SiO2 on Si0.75Ge0.25(001) strained to Si, Si dangling bond (backed by two Si and one Ge, a model of the Pb1 centre) with B in place of the Si near the interface, 1.0 Å into the Si0.75Ge0.25 from interface 1 by HSE06 (remark: one site in one model; one charge is only metastable; this method missed its lab check) → Fermi level position above the Si0.75Ge0.25 VBM where the stable charge state changes between 0 and -1 0.96 eV